Simulation summary

one V atom on free-standing monolayer 1T-PtSe2 with one Pt vacancy, where it lands from below by r2SCAN+rVV10 => q_Bader(V) 1.20 e, local magnetic moment on the V atom from Hirshfeld partitioning 2.34 μ_B, total spin magnetic moment 3 μ_B, shortest V–Pt distance d_min 2.45 Å, shortest V–Se distance d_min 2.47 Å